Calculated properties

Ge substituting for Sc in rock-salt ScS (space group Fm-3m) (1 in 16) was studied in TASK, where its average DOS within approximately ±0.4 eV of the Fermi level equals 0.465 states/eV per atom.